DFT results

crystal	space group	functional	result
Al3Ca2CuPt4	P-4m2	r2SCAN	Ca 3d PDOS at E_F (states/eV/Ca atom) 0.29; Pt 5d PDOS at E_F (states/eV/Pt atom) 0.18; Cu 3d PDOS at E_F (states/eV/Cu atom) 0.14; Al 3p PDOS at E_F (states/eV/Al atom) 0.42
Ca2GeNi2Si	P4mm	r2SCAN	Ca 3d PDOS at E_F (states/eV/Ca atom) 0.48; Ni 3d PDOS at E_F (states/eV/Ni atom) 0.77; Ge 4s PDOS at E_F (states/eV/Ge atom) 0.026; Ge 4p PDOS at E_F (states/eV/Ge atom) 0.56; Si 3p PDOS at E_F (states/eV/Si atom) 0.56
As2Ba2Cu	C2/m	r2SCAN+rVV10	Ba 5d PDOS at E_F (states/eV/Ba atom) 0.015; Cu 3d PDOS at E_F (states/eV/Cu atom) 0.005; As 4s PDOS at E_F (states/eV/As atom) 0.00; As 4p PDOS at E_F (states/eV/As atom) 0.011
Al4GaZn	Cmcm	r2SCAN	Zn 3d PDOS at E_F (states/eV/Zn atom) 0.016; Ga 4s PDOS at E_F (states/eV/Ga atom) 0.086; Ga 4p PDOS at E_F (states/eV/Ga atom) 0.36; Al 3p PDOS at E_F (states/eV/Al atom) 0.24
Ti6FeZn5	Immm	r2SCAN	Ti 3d PDOS at E_F (states/eV/Ti atom) 0.88; Fe 3d PDOS at E_F (states/eV/Fe atom) 0.50; Zn 3d PDOS at E_F (states/eV/Zn atom) 0.011
Cu4Ge2Hf3	P-62m	r2SCAN	Hf 5d PDOS at E_F (states/eV/Hf atom) 0.62; Cu 3d PDOS at E_F (states/eV/Cu atom) 0.098; Ge 4s PDOS at E_F (states/eV/Ge atom) 0.008; Ge 4p PDOS at E_F (states/eV/Ge atom) 0.11
AlCo2Ir2ZnZr2	P-4m2	r2SCAN	Zr 4d PDOS at E_F (states/eV/Zr atom) 0.32; Co 3d PDOS at E_F (states/eV/Co atom) 0.27; Ir 5d PDOS at E_F (states/eV/Ir atom) 0.21; Zn 3d PDOS at E_F (states/eV/Zn atom) 0.009; Al 3p PDOS at E_F (states/eV/Al atom) 0.24
SrCo4Ge6	I-42m	r2SCAN	Sr 4d PDOS at E_F (states/eV/Sr atom) 0.14; Co 3d PDOS at E_F (states/eV/Co atom) 0.68; Ge 4s PDOS at E_F (states/eV/Ge atom) 0.017; Ge 4p PDOS at E_F (states/eV/Ge atom) 0.18